DFT results

Compound & Space group & Functional & Formation energy [eV per atom] \\
\hline
Cs$_{2}$CuAuCl$_{6}$ & I4/mmm, No. 139 & PBEsol & -1.17 \\